Calculated properties

r2SCAN predicts that the 24 Zn atoms in non-crystalline In–Ga–Zn oxide with [In]:[Ga]:[Zn] = 5:1:3 (quenched structure 4, no defects) (remark: such values missed their lab check; a learned potential made the glass) has a mean absolute ⁶⁷Zn NQCC (C_Q) over all Zn nuclei of 21.9 MHz, a mean zinc-67 quadrupolar coupling magnitude C_Q for the 21 atoms with 4 oxygen nearest neighbours of 21.8 MHz and a mean zinc-67 quadrupolar coupling magnitude C_Q for the 3 atoms with 5 oxygen nearest neighbours of 23.0 MHz.

r2SCAN gives cubic In2O3 (Ia-3) doped with 1.9×10²¹ cm⁻³ Hf (6.25% of the In sites) (periodic array of neutral dopants, site beside 6 O, at the undoped r2SCAN lattice, a competing form, moved to the site beside 6 O, site symmetry -3) (remark: not checked against measurements) an energy relative to the preferred form with site symmetry 2 of 0.16 eV, an average distance from Hf to its nearest neighbors of 2.091 Å and a shift of Hf away from its nominal lattice site of 0.00 Å.

ωB97M-V//ωB97X-D3(BJ) gives the H⁻ + Zn(OH)⁺ ion-pair channel of gas-phase ZnH(OH) under electron impact (remark: not checked against measurements) an Eth (thermochemical, 0 K) of 11.38 eV.

r²SCAN+rVV10 predicts that ferroelectric Pca21-phase ZrO2 with uncompensated V_O (4.69% of O sites) (no external stress, supercell composition Zr32O61) (remark: not checked against measurements) has a calculated VBM–CBM gap (counting any defect levels) of 1.56 eV.

r²SCAN+rVV10 predicts that a shorted capacitor of wurtzite Zn0.67Mg0.33O (0001) between Ta-ended TaN(111) electrodes (8 cation planes thick, ordered alloy with zigzag chains of the rarer cation, rock-salt TaN strained to fit the film, single domain, at the interface that the polarization points toward) (remark: not checked against measurements; an interface reacted) has an interfacial separation (outermost film cations to first electrode plane) of 2.71 Å, a buckling Δz of the first electrode plane of 0.17 Å, a net charge of the nearer electrode half by Bader partitioning, normalised to interface area of 8.91 e/nm², an average net charge on the film's outermost oxygen atoms from Bader analysis of -1.42 e and a Δz_max of the film's O beyond its outermost cations of 1.83 Å.

HSE06 on r²SCAN geometries predicts that an In atom (bonded to 6 O at 2.04 to 2.33 Å) in amorphous In-Ga-Zn oxide (In:Ga:Zn = 4:1:1) (defect-free, quenched sample 2) (remark: such values missed their lab check, which had only other elements; a learned potential made the glass; the sign means little, as η is near 1) has a ¹¹⁵In C_Q of -149 MHz.

PBEsol on r²SCAN+rVV10 geometries gives an antipolar o-ZrO2 (010) film (Pbca, freestanding, 6 cation layers thick) (planes indexed using lattice constants 10.1, 5.3, 5.1 Å, after adsorption of 5 H2O on each face of the 51 Å² cell) (remark: not checked against measurements; some molecules are loosely bound and turn easily; sensitive to the arrangement of H) an absolute electrostatic potential energy difference between the vacuum regions on either side of the slab of 0.01 eV.

transition-state theory on HSE06-D3(BJ)//r²SCAN+rVV10 gives the reaction O-[C4H12NSi]* + MoCp2H2 → O-MoH(C5H5)2* + [C4H12NSi]H (MoCp2H2 = bis(cyclopentadienyl)dihydridomolybdenum) at a full inhibitor layer of bis(dimethylamino)dimethylsilane (bound by SiMe2(NMe2)2 + H* → SiC4H12N* + C2H7N; 1.8 per nm²), less one molecule per cell, on amorphous Al2O3 with 7.2 OH per nm² (1.11 nm² cell, gas at 10 Pa) (remark: not checked against measurements; from a constrained structure, not a true saddle; one patch of a glass that a learned potential made; the slab has a lower form; with estimated vibrations) a log10 of the rate constant from the adsorbed state in s⁻¹ at 250 °C of -20.8.

HSE06 predicts that substitutional technetium in diamond cubic Si in Fd-3m, #227 (minimum-energy configuration at every charge state) has a hydrostatic strain-induced shift in formation energy for charge state q = -1 at ΔV/V = -1.5%, with EF at the valence band maximum of -4 meV, a hydrostatic strain-induced shift in formation energy for charge state q = -1 at ΔV/V = +1.5%, with EF at the valence band maximum of 3 meV, a change in defect formation energy at -2% biaxial strain in the (001) plane, most favorable orientation, charge state -1, Fermi level at the VBM of -115 meV, a change in defect formation energy at +2% biaxial strain in the (001) plane, most favorable orientation, charge state -1, Fermi level at the VBM of -171 meV, a strain-induced shift in formation energy for the lowest-energy defect orientation, uniaxial stress along [110], -1% strain, q = -1, EF = E_VBM of -77 meV and a strain-induced shift in formation energy for the lowest-energy defect orientation, uniaxial stress along [110], +1% strain, q = -1, EF = E_VBM of -40 meV.

HISS + transition-state theory with a kT/h prefactor gives an O vacancy near the interface of amorphous Al2O3 on amorphous SiO2 (0.9 Å into the amorphous SiO2 from interface 1, total charge 0, reaction: Si-Si + H2 → Si-H + H-Si) (remark: one path at one site in one model; not checked against measurements) a decadic logarithm of the forward rate constant in 1/s, corrected for zero-point energy, at 125 °C of -24.0, a decadic logarithm of the forward rate constant in 1/s, corrected for zero-point energy, at 400 °C of -8.7, a base-10 logarithm of the reverse rate constant (s⁻¹) including zero-point energy at 125 °C of -11.3 and a base-10 logarithm of the reverse rate constant (s⁻¹) including zero-point energy at 400 °C of -1.2.

transition-state theory on rev-vdW-DF2//r²SCAN+rVV10 gives tetrakis(dimethylamido)hafnium adsorbed on a full inhibitor layer of acetic acid (bound by AcOH + OH* → C2H3O2* + H2O; 6.7 per nm²) on a-HfO2 slab with 6.7 surface OH per nm² (1.19 nm² periodic slab, gas held at 10 Pa) (remark: not checked against measurements; one patch of a glass that a learned potential made; with estimated vibrations) a log10(equilibrium coverage) of the molecularly adsorbed species at 250 °C, as a fraction of sites and with reactions neglected of -14.2.

r²SCAN+rVV10//rev-vdW-DF2 gives CH3CO adsorbed on the Al/Rh-terminated RhAl(110) surface (remark: the same calculation in rev-vdW-DF2 missed its lab check) a formation energy relative to CH4(g), H2O(g) and H2(g) of 1.74 eV.